Simulation summary

With DFT-r2SCAN, we obtain for B1 magnesium selenide (under uniaxial strain of -3% in the [111] direction) a static permittivity of 16.1.

With DFT-PBEsol, we obtain for K2HgTe2 (I4/mmm) a static permittivity of 6.8.

Calculations on BaCF (No. 12) ((001) in-plane biaxial strain of +2.4%, no out-of-plane cell relaxation) with DFT-r2SCAN yield a static permittivity of 9.3.

With DFT-PBEsol, we obtain for wurtz-kesterite CZSiS (-0.75% (001) biaxial strain) a static permittivity of 9.6.

Calculations on Au2Al2SSe3 (C2) with DFT-r2SCAN yield a static permittivity of 9.7.

Calculations on BeS4Zn3 (No. 115) with r2SCAN+D3(BJ) yield a static permittivity of 8.2.

Calculations on GaLiS4Zn2 (No. 121) with DFT-PBEsol yield a static permittivity of 8.4.

Calculations on B2KO6Sb (No. 148) with DFT-PBEsol yield a static permittivity of 6.8.

Calculations on LaLuNb2O8 (Cm) (-1% biaxial strain in the (001) plane) with DFT-PBEsol yield a static permittivity of 40.9.

Calculations on ordered NaTa0.5Nb2.5O8 (No. 1) with DFT-PBEsol (remark: doubtful: the cell isn't fully relaxed) yield a static permittivity of 26.1.

With DFT-PBEsol, we obtain for BeMg3Te4 (No. 121) a static permittivity of 8.4.

Calculations on F6PbRb2Zn (No. 225) (at a pressure of 7.5 GPa) with DFT-PBEsol yield a static permittivity of 12.8.